With r²SCANh, we obtain for Be4In5Ir3S16 (R-3m, No. 166) a formation enthalpy of -0.77 eV/atom. Calculations on LaSbSiO6 (P312, No. 149) with r2SCAN yield a formation enthalpy of -2.69 eV/atom. With r2SCAN, we obtain for SrScCl5 (I4/mmm, No. 139) a formation enthalpy of -2.53 eV/atom. With r²SCAN+rVV10, we obtain for K3Nb3V2O14 (P-3m1, No. 164) a formation enthalpy of -2.68 eV/atom. With r2SCAN, we obtain for Cs2AgCuO4 (Amm2, No. 38) a formation enthalpy of -0.94 eV/atom. With r2SCAN, we obtain for MnRh3N (Pm-3m, No. 221) a formation enthalpy of -0.07 eV/atom. With r2SCAN, we obtain for Sr4PS2Cl (I4/mmm) a formation enthalpy of -2.20 eV/atom. Calculations on Zr3O4S2 (I4/mmm, No. 139) with r2SCAN yield a formation enthalpy of -3.08 eV/atom. With r2SCAN, we obtain for Na3LaAs2 (P-3m1) a formation enthalpy of -0.92 eV/atom. Calculations on HfBe3B2 (P6/mmm, No. 191) with r2SCAN yield a formation enthalpy of -0.16 eV/atom. With r2SCAN, we obtain for trigonal kalsilite (KAlSiO4) a formation enthalpy of -3.02 eV/atom. Experimentally, KAlSiO4 (kaliophilite) has a formation enthalpy of -2108 kJ/mol (298 K). Calculations on AgBiNi2O5 (Pmc2_1, No. 26) with r2SCAN yield a formation enthalpy of -0.78 eV/atom. Calculations on SrLaCoFeO6 (P21/m) with r²SCAN+U yield a formation enthalpy of -2.41 eV/atom. Calculations on ZrOS (P3m1) with r²SCAN+D4 yield a formation enthalpy of -2.62 eV/atom. With PBE, we obtain for ThAs2O7 (P6_3/mmc, No. 194) a formation enthalpy of -2.00 eV/atom. Calculations on Sc4CoGe (P4/mcc, No. 124) with r2SCAN yield a formation enthalpy of -0.42 eV/atom. With r²SCAN+rVV10, we obtain for hexagonal GeSb4Te7 (P-3m1, No. 164) a formation enthalpy of -0.12 eV/atom. In experiments on GeSb4Te7 (P-3m1), the formation enthalpy is -135.32 kJ/mol (layered tetradymite-like, 298 K, silver-saturated, extrapolated from 455-505 K, EMF of galvanic cells). With r2SCAN, we obtain for K4Au3F13 (C2/m, No. 12) a formation enthalpy of -2.02 eV/atom. Calculations on KYS2 (R-3m, No. 166) with HSEsol yield a formation enthalpy of -2.12 eV/atom. Calculations on MnS (P4/nmm, No. 129) with r2SCAN yield a formation enthalpy of -1.03 eV/atom. Experiment gives MnS (α, Fm-3m) a formation enthalpy of -1.07 eV/atom (298 K). With r²SCAN+U+rVV10, we obtain for SrFeAlO4 (C2/m, No. 12) a formation enthalpy of -2.64 eV/atom. With r2SCAN, we obtain for KSi3AsSe5 (P1, No. 1) a formation enthalpy of -0.60 eV/atom. Calculations on Sc2MgMo3 (P6_3/mmc, No. 194) with PBE yield a formation enthalpy of 0.10 eV/atom. Calculations on TlNiF4 (I4_1/a, No. 88) with r²SCAN+U yield a formation enthalpy of -1.85 eV/atom.